Within r²SCAN+rVV10//rev-vdW-DF2, the reaction (CH3)2NNH2* → N(CH3)2* + NH2* on Mo(110) precovered with 2.3 (EtCp) per nm² (1.75 nm² cell) (remark: the same calculation in rev-vdW-DF2 missed its lab check on clean surfaces' barriers) is found to have an E_a from the adsorbed reactant of 0.47 eV.